- substrate-free film of 8 cation planes cut parallel to (100) from a halite-type GaN crystal (Fm-3m), 2×2 cell, with 2 H2O taken up on each face per 36 Å² cell: r2SCAN+rVV10 (remark: not checked against measurements; it may have no barrier to the lower form; only metastable) expansion (+) or contraction (−) of the 1–2 cation layer spacing relative to bulk (numbering starts at the outermost layer, both faces averaged) 18.7 %, expansion (+) or contraction (−) of the 2–3 cation layer spacing relative to bulk (numbering starts at the outermost layer, both faces averaged) -0.1 %, expansion (+) or contraction (−) of the 3–4 cation layer spacing relative to bulk (numbering starts at the outermost layer, both faces averaged) -0.3 %, expansion (+) or contraction (−) of the 4–5 cation layer spacing relative to bulk (numbering starts at the outermost layer, both faces averaged) 0.0 %
- free-standing La₂O₃ (101̄1) thin film of 6 cation layers (hexagonal, P-3m1), indexed on a 3.9 × 3.9 × 6.1 Å cell, 2×1 cell, with 5 H2O taken up on each face per 55 Å² cell: r2SCAN+rVV10 (remark: not checked against measurements) expansion (+) or contraction (−) of the 1–2 cation layer spacing relative to bulk (numbering starts at the outermost layer, both faces averaged) 5.5 %, expansion (+) or contraction (−) of the 2–3 cation layer spacing relative to bulk (numbering starts at the outermost layer, both faces averaged) -1.2 %, expansion (+) or contraction (−) of the 3–4 cation layer spacing relative to bulk (numbering starts at the outermost layer, both faces averaged) 1.1 %
- vacuum-separated ZrO₂ (010) slab containing 2 cation planes and constructed from the non-centrosymmetric orthorhombic structure (space group Pca2_1), polar axis c, bare: r2SCAN+rVV10 (remark: this method missed its lab check; it may have no barrier to the lower form; only metastable) expansion (+) or contraction (−) of the 1–2 cation layer spacing relative to bulk (numbering starts at the outermost layer, both faces averaged) -8.4 %
- Pbcn GeO₂ (001) slab model (α-PbO₂ prototype, 6 cation layers, no substrate), indexed on a 4.3 × 5.3 × 4.8 Å cell, 2×1 cell, with 5 H2O taken up on each face per 46 Å² cell: r2SCAN+rVV10 (remark: not checked against measurements) expansion (+) or contraction (−) of the 1–2 cation layer spacing relative to bulk (numbering starts at the outermost layer, both faces averaged) 1.3 %, expansion (+) or contraction (−) of the 2–3 cation layer spacing relative to bulk (numbering starts at the outermost layer, both faces averaged) -0.2 %, expansion (+) or contraction (−) of the 3–4 cation layer spacing relative to bulk (numbering starts at the outermost layer, both faces averaged) 0.1 %
- vacuum-separated HfO₂ (100) slab containing 8 cation planes and constructed from the tetragonal structure (space group P42/nmc), indexed on a 3.6 × 3.6 × 5.2 Å cell, 2×1 cell, bare: r2SCAN+rVV10 (remark: this method missed its lab check; it may have no barrier to the lower form; only metastable) deviation of the cation interplanar spacing d_1,2 from its bulk value (planes indexed from the higher-vacuum-level surface) -9.6 %, deviation of the cation interplanar spacing d_2,3 from its bulk value (planes indexed from the higher-vacuum-level surface) 7.6 %, deviation of the cation interplanar spacing d_3,4 from its bulk value (planes indexed from the higher-vacuum-level surface) -0.9 %, deviation of the cation interplanar spacing d_4,5 from its bulk value (planes indexed from the higher-vacuum-level surface) 2.3 %, deviation of the cation interplanar spacing d_5,6 from its bulk value (planes indexed from the higher-vacuum-level surface) -1.5 %, deviation of the cation interplanar spacing d_6,7 from its bulk value (planes indexed from the higher-vacuum-level surface) 8.5 %